Calculated properties

## a (110) superlattice of rutile TiO2 and SnO2, 1 and 1 cation planes in turn, stress-free
HSE06 on r²SCAN+rVV10 geometries results
remark: not checked against measurements
energy relative to 0.5 rutile TiO2 + 0.5 rutile SnO2: 82.8 meV per formula unit